Simulation summary

Q: What does DFT (r2SCAN) give for Ac2Fe2Si2C (space group C2/m)?
A: The mean Bader charge (Ac) is 1.68 e, the mean Bader charge (Fe) is -0.03 e, the mean Bader charge (Si) is -0.91 e and the mean Bader charge (C) is -1.48 e.

Task: estimate the DFT (r2SCAN) result for Ti2FeGe2 (space group P4/mbm).
Answer: nearest neighbours (Ge–Ge) 2.45 Å, nearest neighbours (Fe–Ge) 2.49 Å and nearest neighbours (Ti–Ge) 2.54 Å

Task: estimate the DFT (r2SCAN) result for ZnAu2F8 (space group P21/c).
Answer: electron mass (at 30° from the normal to the bc plane) 0.83 m_e, electron mass (at 30° from c) 1.7 m_e and electron mass (along b) 38 m_e

Task: estimate the DFT (r2SCAN) result for Ca₂MnPt₃ (space group #166).
Answer: states at Fermi level with spin-orbit coupling 0.45 per eV per atom and cohesive energy with spin-orbit coupling 4.73 eV/atom

Q: What does DFT (r2SCAN) give for Co₂₃Zr₆ (space group #225)?
A: The log moment slope with log volume is 0.97 and the hydrostatic bulk modulus is 173 GPa.

Task: estimate the r2SCAN+U result for CrKO₄Sn (space group #6).
Answer: electron mass (along a) 0.43 m_e, electron mass (along b) 0.44 m_e and electron mass (normal to the ab plane) 0.79 m_e

Task: estimate the DFT (r2SCAN) result for CrGaMn (space group #107).
Answer: electrons per atom (filled shells, Cr 3d) 5.1, band centre from the Fermi level (filled shells, Cr 3d) -2.40 eV, electrons per atom (filled shells, Mn 3d) 5.6, band centre from the Fermi level (filled shells, Mn 3d) -3.25 eV, electrons per atom (filled shells, Ga 4s) 1.2 and band centre from the Fermi level (filled shells, Ga 4s) -7.38 eV

Task: estimate the r2SCAN+U result for CoGd₂O₁₄Po₂S₂ (space group #2).
Answer: energy above hull 0.0 meV/atom, density 6.20 g/cm³ and formation energy with spin-orbit coupling -2.030 eV/atom